At the r2SCAN on r2SCAN+rVV10 geometries level, a free-standing HfO2 slab (parent phase: polar orthorhombic Pca21, orientation: (011), cation layers: 5) (uncapped clean surfaces, c-axis polar) (remark: not checked against measurements) shows an energy of the parent bulk crystal relative to the bulk monoclinic (P21/c) phase of 61.7 meV per cation and a vacuum level of the positively polarized surface relative to the negatively polarized surface of -1.55 eV.
At the one-shot HSE06 on r2SCAN+rVV10 orbitals and geometries level, a free-standing (001) film of 2 cation layers cut from polar orthorhombic (Pca21) Hf0.5Zr0.5O2 (polar axis c, Hf and Zr in alternate planes, with 2 × (O replaced by 2 F) on each face per 26 Å² cell, faces named by its polarization as cut) (remark: not checked against measurements) shows an energy of the parent bulk crystal relative to the bulk monoclinic (P21/c) phase of 66.7 meV per cation.
According to r2SCAN+rVV10, a free-standing ZrO2 slab (parent phase: polar orthorhombic Pca21, orientation: (001), cation layers: 6) ([001] polar axis, fluorine replacing oxygen 2 for 1, 1 O replaced per 27 Å² on each face, face polarity from the unrelaxed cut) (remark: not checked against measurements) has an energy of the parent bulk crystal relative to the bulk monoclinic (P21/c) phase of 34.8 meV per cation.